{"formula": "Co7H", "sg": "R-3", "xc": "r²SCAN", "total magnetic moment per atom [μ_B/atom]": 1.61}
{"formula": "MnCaAs2", "sg": "#129", "xc": "r²SCAN", "total magnetic moment per atom [μ_B/atom]": 0.00}